Simulation summary

thermal ALD of PtSi on Si-terminated PtSi(011) (axes b < a < c) from Pt(MeCp)(CH3)3, then SiCl4, then H2 (doses: 10 Pa for 2 s then 100 Pa for 10 s then 100 Pa for 10 s, with 5 s purges) was studied in a mean-field microkinetic model on optB88-vdW//rev-vdW-DF2 (worse than guessing on published processes) (remark: this model missed its lab check; growth from the precursor alone may be false; the model has no sink for the precursor's carbon, so any that stays limits growth; saturation is unsure, as dense layers rebuild the surface; no growth of PtSi; that may be false, as this functional puts deposition too far uphill), where its net growth per cycle of platinum at a deposition temperature of 200 °C equals 0.00 atoms/nm² and its net growth per cycle of silicon at a deposition temperature of 200 °C equals 0.00 atoms/nm².
Within a mean-field microkinetic model on RPBE//rev-vdW-DF2 (worse than guessing on published processes), thermal atomic layer deposition of Pt on Pt(111) from Pt(CH3)2(CO)2 and N2H4, with Pt(CH3)2(CO)2 dosed first (doses: 10 Pa for 2 s then 100 Pa for 10 s, with 5 s purges) (remark: this model missed its lab check; the model has no sink for the precursor's carbon, so any that stays limits growth; self-limited growth) is found to have a net growth per cycle of platinum at a deposition temperature of 400 °C of 6.8 atoms/nm².